Q: What does r2SCAN+rVV10 with HSE06 band edges give for a Se dopant on a S site in rhombohedral MoS2 (at the 3a Wyckoff position with 3 Mo nearest neighbours, average distance 2.40 Å)?
A: The only stable charge is 0.00 e.

Q: What does PBE0-D3(BJ)//ωB97X-D3(BJ) give for gaseous ZrCl2(NMe2)⁻ (singlet, anion of: dichloro(dimethylamido)zirconium)?
A: The electronic energy of the triplet relative to the singlet is 0.07 eV.

Q: What does HSE give for a normal As–As bond in the vicinity of the In0.5Ga0.5As(001)/Al2O3 interface (In0.5Ga0.5As with As termination) (1.2 Å into the In0.5Ga0.5As from interface 2, the lower As-terminated (001) face of In0.5Ga0.5As against Al2O3, total charge 0, reaction: As-As + H2O → As-OH + H-As) (remark: one path at one site in one model; an end point may not be fully relaxed; the end is hardly a minimum; more than one step, with one saddle converged; not checked against measurements)?
A: The reverse barrier is 0.01 eV.

Task: estimate the HSE06 ΔSCF result for an O atom (bonded to 2 Si at 1.62 to 1.64 Å with an angle of 177°; 2.6 Å from the defect's centre; 0.2 Å into the Si from the Si/SiO2 interface at the channel's lower face) at an O vacancy (charge 0; 0.9 Å into the amorphous SiO2 from the Si/SiO2 interface at the channel's lower face) in a stack of HfO2/SiO2 gate stack on Si(001) (remark: atoms' shifts narrowly missed their lab check; one small model of the interface).
Answer: core-level O 1s binding-energy shift (relative to the same atom without the defect) -0.17 eV

Task: estimate the LDA result for polar orthorhombic (Pca21) ZrO2 with Pr on 6.25% of the cation sites and compensating vacancies on 1.56% of the O sites (stress-free, one quasi-random Zr30Pr2O63 cell, single domain, axis 1 the long one and 3 along the polarization as counted from fluorite) (remark: not checked against measurements).
Answer: elastic constant C11 371 GPa, elastic constant C22 366 GPa, elastic constant C33 354 GPa, elastic constant C23 126 GPa, elastic constant C13 125 GPa and elastic constant C12 155 GPa

Q: What does transition-state theory on optB88-vdW//r2SCAN+rVV10 give for the reaction [C5H7O2]* + MoO2Cl2 → Cl* + [C5H7O2]MoO2Cl at a full inhibitor layer of acetylacetone (enol) (bound by Hacac + NH2* → C5H7O2* + NH3; 3.4 per nm²), less one molecule per cell, on amorphous Si3N4 with 4.3 NH2 and 4.3 NH per 100 Å² of surface (at a gas pressure of 10 Pa, in a 1.16 nm² simulation cell) (remark: not checked against measurements; its edge-sharing tetrahedra may be unusually reactive; one patch of a glass that a learned potential made; the slab has a lower form; with estimated vibrations)?
A: The log10 of the rate constant of the reaction from the adsorbed state in s⁻¹ (400 °C) is -6.5.

Q: What does r2SCAN+rVV10//rev-vdW-DF2 give for OH* on Pt(111) (supercell area of 1.29 nm²) (remark: at best metastable in rev-vdW-DF2; lies above a mixture of thinner and denser layers in rev-vdW-DF2)?
A: The mean formation energy per adsorbate (4.7 per nm², against H2O(g) and H2(g)) is 0.40 eV.

Q: What does PBE0-D3(BJ) give for gaseous GeMeCl3?
A: The dipole moment is 2.72 D, the HOMO energy is -9.16 eV, the calculated HOMO-LUMO gap is 7.76 eV, the zero-point energy is 108.0 kJ/mol, the standard entropy at 298 K is 368 J/(mol K) and the harmonic wavenumber of the strongest infrared band is 434 cm-1.

Task: estimate the r2SCAN+rVV10 result for the reaction Si-N + H2O → Si-OH + H-N of one molecule with one Si-N bond in non-crystalline SiCN hydrogenated to 39 at.% H (cell formula Si36N22C28H54) (at one 1.72 Å bond picked as typical, with the attacked Si bonded to 3 N and 1 C, and the leaving N to 1 H and 2 Si at angles of 118° and 128° to the bond, in the product) (remark: the glass is a bond-switching model).
Answer: distance from the attacked Si to the leaving N 3.52 Å, distance from the attacked Si to the molecule's O 1.61 Å, distance from the molecule's O to the transferred H 2.62 Å and distance from the leaving N to the transferred H 1.03 Å

Task: estimate the LDA result for (La, Sc) co-substituted perovskite SrTiO3 (2 La on Sr sites and 2 Sc on Ti sites per 8 formula units) (one SQS supercell, zero stress, Cc symmetry, apc ≤ bpc ≤ cpc) (remark: not checked against measurements; its symmetry isn't settled).
Answer: lattice constant a 3.893 Å, lattice constant b 3.893 Å, lattice constant c 3.895 Å, volume per formula unit 59.02 Å³, mean bond angle at the anions that join octahedra 163.3 degrees and largest deviation of a cell angle from 90° 0.2 degrees

Task: estimate the r2SCAN+rVV10 result for a parallel bilayer of Bi2Se3 on InSe midway between AbbA BcAbC and AbbA CaBcA stacking (stacking written from the bottom layer up, anion sites capitalized, lattice mismatch fully accommodated by strain) (remark: not checked against measurements).
Answer: energy relative to AbbA BcAbC stacking 20.26 meV per unit cell, interlayer spacing between the facing atomic planes 3.154 Å and electrostatic potential step (vacuum above minus below) -10.0 mV

Task: estimate the r2SCAN+rVV10 result for a single Ir adatom at a B-type step on Ir(111) with Ge in every other edge site (remark: the adatom is metastable, as it's lower once it enters or rearranges the surface; the added element's arrangement is assumed).
Answer: distance to the nearest Ge atom (at the step's foot) 2.36 Å, Bader charge (at the step's foot) -0.23 e and magnitude of its Hirshfeld spin moment (at the step's foot) 0.03 μB

Q: What does GGA-PBEsol give for polar o-ZrO2 with 6.25% of the cations replaced by Sc and 1.56% of the O sites left vacant as compensation ((111) film, -1% epitaxial strain, one Zr30Sc2O63 SQS supercell) (remark: not checked against measurements)?
A: The mean static permittivity (at fixed strain) is 25.3, the static permittivity normal to the film (at fixed strain) is 25.5, the mean optical permittivity is 5.46, the static permittivity along the long axis a (at fixed strain) is 21.7, the static permittivity along b (at fixed strain) is 26.8 and the static permittivity along the polar axis c (at fixed strain) is 27.4.

Task: estimate the rev-vdW-DF2//r2SCAN+rVV10 result for the etch step (*O)(*Si)(*SiH)SiF + HF(g) + H2O(g) → (*O)(*SiH)SiF2 + *SiH + H2O(g) (HF breaking the Si-Si back bond, with H2O as the proton's relay; O inserted in one of its back bonds) on Si(100)-2×1 with the dangling bond of every dimer atom saturated by one H (cell area 1.18 nm²) (remark: r2SCAN+rVV10 missed its lab check on barriers; a higher saddle may lie on the way; the saddle covers only a later part of the step; the saddle covers only part of the step).
Answer: reverse barrier (from the adsorbed products) 1.75 eV

Q: What does PBEsol + Landauer transport give for interstitial F at the Σ3 (111)[1-10] symmetric tilt grain boundary in CsCl-type RuAl (3.24 solute atoms per nm²) (remark: the same calculation in r2SCAN missed its lab check on pure metals' clean boundaries; may not be converged)?
A: The specific resistance added to the clean boundary's is -0.21 fΩ m², the specific resistance is 1.29 fΩ m², the mean electron reflection probability is 64.2 % and the Landauer conductance per area is 0.4967 ×10¹⁵ S/m².

Task: estimate the DD-PBE0 on HSE06 geometries result for a Cu dopant on a Si site in sinoite (N2OSi2) (charge +1, spin 2, about C1 symmetry, nucleus: Cu with 1 O at 1.78 Å and 3 N at 1.85 to 1.97 Å, part of the defect and with the most spin) (remark: not checked against measurements).
Answer: quadrupole coupling eQVzz/h of ⁶³Cu 87.3 MHz